DFT results

Pd at the Σ13 (510)[001] symmetric tilt grain boundary in fcc Cu, substituting for Cu 2.2 Å from the boundary plane, one solute atom per 0.98 nm²; DFT (r2SCAN) (remark: this method missed its lab check); solute segregation energy, referenced to a substitutional site in bulk Cu (negative values favour segregation): -0.09 eV